First-principles data

- tetragonal Sc$_{2}$FeIr$_{2}$CoAl$_{2}$ (#115): HSE06 (remark: doubtful) formation enthalpy -0.71 eV/atom
- Gd4PdO7 (C2/m): PBEsol formation enthalpy -3.04 eV/atom